Simulation summary

orthorhombic NaC [Immm, No. 71], (010) facet, 16.2 Å thick layer / SevenNet-0 (machine-learned potential) / surface energy 0.5 J/m2
tetragonal Hf4CN3 [P4/mmm, No. 123], (110) facet, 4.5 Å thick layer / HSE12s (remark: doubtful: it includes the strain energy of another functional's geometry) / surface energy 1.8 J/m2
tetragonal Al2AgV [P4/mmm, No. 123], (110) facet, 7.8 Å thick layer / HSE12s (remark: doubtful: it includes the strain energy of another functional's geometry) / surface energy 1.6 J/m2
rhombohedral YbCsS2 [R-3m, No. 166], (11-20) facet, 7.9 Å thick layer / HSE06 / surface energy 0.5 J/m2